Q: What does TM give for a neutral Au vacancy (12-fold site) in Au7AgGa2Sb2 in I4/mmm (24-atom cell, from the pure elements) (remark: doubtful: it includes the strain energy of another functional's geometry)?
A: The formation energy is 1.06 eV.

Task: estimate the LDA result for MnPd2Pt2Zn3 in Pmmm (remark: doubtful: it includes the strain energy of another functional's geometry).
Answer: formation energy -0.41 eV/atom

Q: What does HSE06 give for the point defect C_i^0 in In3Ti in I4/mmm, tetragonal (36-atom supercell, Ti-rich conditions) (remark: doubtful: it includes the strain energy of another functional's geometry)?
A: The formation energy is 1.22 eV.

Q: What does r2SCAN+SOC give for the point defect Ge_Ga^0 in GaV5Ge2 in C2/c, monoclinic (relative to the pure elements, supercell of 32 atoms) (remark: doubtful: it includes the strain energy of another functional's geometry)?
A: The formation energy is -0.30 eV.

Task: estimate the r2SCAN result for the (11-20) surface of Al2MoWN4 in P3m1, trigonal (4.5-Å-thick slab).
Answer: electron affinity 3.36 eV

Task: estimate the HSE06 result for Sn3Ba2S8 in C2/m, monoclinic.
Answer: lattice constant a 14.97 Å, lattice constant b 7.677 Å and lattice constant c 6.598 Å

Q: What does LDA give for BiInRbCsI6 in R3, rhombohedral?
A: The mean electron effective mass is 0.16 m_e.

Q: What does r2SCAN give for the (11-20) surface of Al2CoTi in R3m, rhombohedral (8.5-Å-thick slab)?
A: The work function is 3.54 eV.

Task: estimate the GAM result for Ni4Sc8ZnLi3 in I4/mmm, tetragonal.
Answer: density of states within about 0.4 eV of the Fermi level 0.969 states/eV per atom and energy of mixing from LiSc2Ni and ZnSc2Ni in the P4/mmm structure 3.018 meV/atom

Task: estimate the r2SCAN result for the point defect V_Pt^0 in Au2Pt in P-3m1, trigonal (27-atom supercell, Pt-rich conditions) (remark: doubtful: it includes the strain energy of another functional's geometry).
Answer: formation energy 0.94 eV

Task: estimate the PBEsol result for Cu substituting for Be (site 2 of 2) in BeP2 in C2/c (1 in 8).
Answer: computed widest gap near the Fermi level 0.261 eV and computed gap between filled and empty levels 0.000 eV

Task: estimate the LDA result for Sr4Sb2O in I4mm, tetragonal.
Answer: computed band gap 0.94 eV

Q: What does r2SCAN+D3(BJ)-ATM give for the point defect V_S^0 (next to 1 Ti and 2 Zr) in a sheet of TiZr3S8 (36-site supercell)?
A: The ionization energy is 5.54 eV.

Q: What does HSE06 give for the point defect Te_As (4-fold site) in Cu4AgCa2As3 in C222, orthorhombic (1 out of 9)?
A: The density of states within about 0.4 eV of the Fermi level is 0.213 states/eV per atom.

Q: What does r2SCAN+SOC give for InCaSrN in Cmcm, orthorhombic?
A: The volume is 24.4 Å³/atom.

Task: estimate the r2SCAN result for the point defect Cd_Ga in GaCu2AuTe4 in I-42m, tetragonal (1 out of 4).
Answer: density of states within about 0.4 eV of the Fermi level 0.547 states/eV per atom

Task: estimate the r2SCAN result for a (10-10) film of TaCrAlC (about 8 Å thick (on the ordered crystal's own axes), with Zr for the outermost Al) (remark: doubtful).
Answer: work function 4.09 eV

Q: What does rev-vdW-DF2 give for InPt7 in Fm-3m, cubic?
A: The density of states within about 0.4 eV of the Fermi level is 1.037 states/eV per atom.

Task: estimate the BEEF-vdW result for the point defect V_Sc^0 (site 4 of 4) in Ga3InSc4N8 in P3m1, trigonal (48-site supercell).
Answer: net spin moment of the cell 3 μB and largest spin moment on one atom 0.531 μB

Q: What does OFR2 give for the point defect Sn_Co in AlCo2Si2 in P-3m1, trigonal (1 out of 12)?
A: The density of states within about 0.4 eV of the Fermi level is 0.257 states/eV per atom.

Task: estimate the MS0 result for La2Pt2GaGe5 in Amm2 (remark: doubtful: it includes the strain energy of another functional's geometry).
Answer: formation energy -0.88 eV/atom

Task: estimate the SOGGA11 result for Pd4CeCa3 in P4/mmm, tetragonal.
Answer: net magnetic moment 0.03 μB/atom

Task: estimate the PBEsol result for the point defect Al_Sn (site 2 of 2) in SnF3 in Fm-3m, cubic (1 out of 8).
Answer: substitution energy -2.35 eV

Task: estimate the PBEsol result for S substituting for O (site 4 of 5) in ScAlTiO5 in Cmc21 (1 in 30).
Answer: substitution energy 3.79 eV